DFT results

Calculations on the reaction Al(Me-amd)(CH3)* → Al(Me-amd)* + CH3* on Ru(10-11) (Me-amd: N,N'-dimethylacetamidinate) with RPBE//rev-vdW-DF2 yield a forward barrier E<sub>a</sub>,fwd, referenced to the adsorbed reactant of 0.87 eV.